Calculated properties

| crystal | space group | functional | remark | energy of mixing from CdZn2Te3 and CdMg2Te3 in the Imm2 structure [meV/atom] |
|---|---|---|---|---|
| Cd2MgZn3Te6 (cadmium magnesium zinc telluride) | P1 | LDA | doubtful: it includes the strain energy of another functional's geometry | 6.585 |